{"compound": "InSb", "space_group": "P4/nmm", "method": "DFT-LDA", "remark": "doubtful", "density of states within about 0.2 eV of the Fermi level [states/eV per atom]": 0.501, "mean Fermi velocity [10⁵ m/s]": 7.737}